DFT results

Formula & Case & Functional & Remark & Result \\
\hline
gaseous WH2Cl3 & name: trichlorodihydridotungsten & ωB97M-V//ωB97X-D3(BJ) & a structure keeps a stray imaginary mode & change in the cation's energy on relaxing from the neutral's geometry -0.25 eV; change in the anion's energy on relaxing from the neutral's geometry -0.74 eV \\
*AlCl3 → *AlCl2 + *Cl over Rh(111) & - & r²SCAN+rVV10//rev-vdW-DF2 & the same calculation in rev-vdW-DF2 missed its lab check; the slab's lower magnetic state isn't used & activation barrier from the adsorbed reactant 0.09 eV; energy of the transition state relative to the gas-phase reactant -2.44 eV \\
ferroelectric lithium tantalate & point defect Y_Li, at the chemical-potential limit giving the lowest formation energy, Δμ(Y) = -3.74 eV, Δμ(Li) = -1.49 eV (elemental references) & r²SCAN with HSE06 band edges & not checked against measurements & formation energy with Fermi level at valence band top (charge +2) -7.41 eV; formation energy with Fermi level in mid gap -1.97 eV \\
ZrO2:Sr (Pca2₁, 3.12% cation-site substitution, 1.56% of O sites vacant for charge balance) & (111) thin film under +3% biaxial strain, one quasirandom Zr31SrO63 supercell & r²SCAN+rVV10 & not checked against measurements & lattice constant a 5.341 Å; lattice constant b 5.131 Å; lattice constant c 5.152 Å \\